Q: What does HSE06 give for O on C's site next to S on C's site in 4H-SiC in P63mc (4H polytype, charge +1, spin 1/2, on the hexagonal site of C and the hexagonal site of C, about C1 symmetry, nucleus: S with 4 Si at 2.15 to 2.48 Å, part of the defect, 3.61 Å from the atom with the most spin) (remark: probably depends on the cell's size; sensitive to the k-mesh)?
A: The quadrupole coupling eQVzz/h of ³³S is 8.72 MHz, the field-gradient asymmetry η is 0.17, the net spin on the atom (in its Voronoi cell) is 0.028 electrons, the net s spin on the atom (in its PAW sphere) is 0.001 electrons, the net p spin on the atom (in its PAW sphere) is 0.005 electrons and the net d spin on the atom (in its PAW sphere) is 0.006 electrons.

Task: estimate the PBEsol on HSE06 geometries result for a complex of substitutional S on the N site and substitutional Ga on the Al site in wurtzite AlN (charge 0, spin 1/2, about Cs symmetry, nucleus: S with 3 Al at 2.21 to 2.25 Å and 1 Ga at 2.36 Å, part of the defect, 2.36 Å from the atom with the most spin).
Answer: quadrupole coupling eQVzz/h of ³³S -0.95 MHz and net spin on the atom (in its Voronoi cell) -0.002 electrons

Q: What does PBEsol on HSE06 geometries give for a complex of substitutional S on the O site and substitutional Ba on the Hf site in baddeleyite-type HfO2 (charge +1, spin 1/2, on the O site with 3 Hf at a mean 2.08 Å, about C1 symmetry, nucleus: S with 2 O at 1.66 to 2.02 Å, 3 Hf at 2.48 to 3.21 Å and 1 Ba at 2.84 Å, part of the defect and with the most spin) (remark: this charge is never the stable one; the sign means little, as η is near 1)?
A: The quadrupole coupling eQVzz/h of ³³S is -44.8 MHz.

Q: What does r2SCAN on HSE06 geometries give for a complex of substitutional S on the O site and substitutional Cu on the Zn site in wurtzite ZnO (charge +2, spin 1/2, about C1 symmetry, nucleus: S with 1 O at 1.65 Å, 1 Cu at 2.18 Å and 2 Zn at 2.38 to 2.41 Å, part of the defect, 2.18 Å from the atom with the most spin)?
A: The quadrupole coupling eQVzz/h of ³³S is -43.8 MHz and the net spin on the atom (in its Voronoi cell) is 0.212 electrons.

Task: estimate the r2SCAN on HSE06 geometries result for a complex of substitutional Zr on the Si site and substitutional S on the O site in α-quartz SiO2 in P3221 (charge +3, spin 1/2, about C1 symmetry, nucleus: S with 1 O at 1.58 Å and 1 Si at 2.34 Å, part of the defect and with the most spin) (remark: the sign means little, as η is near 1).
Answer: quadrupole coupling eQVzz/h of ³³S 36.0 MHz

Q: What does r2SCAN on HSE06 geometries give for S on O's site in HfZrO4 in Pc (polar orthorhombic phase, Hf and Zr in alternate (001) planes, charge -1, spin 1/2, on the O site with 1 Hf and 2 Zr at a mean 2.11 Å, about C1 symmetry, nucleus: S with 2 Zr at 2.37 to 2.41 Å, 2 Hf at 2.47 to 3.00 Å and 2 O at 2.62 to 2.72 Å, part of the defect, 2.37 Å from the atom with the most spin)?
A: The quadrupole coupling eQVzz/h of ³³S is -7.17 MHz and the net spin on the atom (in its Voronoi cell) is 0.011 electrons.